| crystal | symmetry | case | measured | functional | remark | E<sub>vac</sub> − E<sub>VBM</sub> [eV] |
|---|---|---|---|---|---|---|
| wurtzite CSi(10-10) | - | film thickness: 10.7 Å, termination: H | - | r2SCAN | - | 5.1 |
| LiSiY(10-10) | P-62m | 6.0 Å thick layer | - | PBEsol | - | 3.1 |
| Sr2MgH6 | P-3m1 | (10-10) surface, 9.4 Å film | - | PBE0@PBE | - | 3.8 |
| MoS<sub>6</sub>W<sub>2</sub> | - | neutral S-on-Mo antisite in a sheet, 36-atom supercell | - | rSCAN | - | 5.6 |
| AlBN<sub>2</sub> | - | slab model of the (11-20) surface, ~7 Å thick, indexed on the ordered crystal's axes, outermost Al replaced by Ga | - | PBE | - | 5.1 |
| Ge<sub>3</sub>I<sub>8</sub>Sn | R-3m | freestanding sheet, N = 3 layers | - | r2SCAN+rVV10 | - | 5.9 |
| BiSeI | Pnma | (010) surface, 8.4 Å film | BiSeI (Pnma): ionisation energy 6.3 eV (approximate; BiOI contamination observed on sample surface) | PBEsol | - | 5.9 |
| BiS<sub>3</sub>Sb<sub>3</sub>Te<sub>3</sub> | - | substitutional Se impurity at the Te site (site 1 of 3) in a sheet, 1 out of 6 | - | revPBE+D3(BJ) | doubtful | 4.9 |
| MgCdSTe | R3m | (11-20) surface, 6.5 Å film | - | r2SCAN | - | 6.0 |
| Al2GaB3N3P3 | P31m | (10-10) surface, 14.3 Å film | - | r2SCAN | - | 5.0 |
| PbSe | Cmcm | sheet, 1 layer | - | PBE0@PBE | - | 5.2 |
| S<sub>3</sub>SnSr(010) | Pnma | 5.8 Å thick layer | - | PBE0@PBE | - | 7.2 |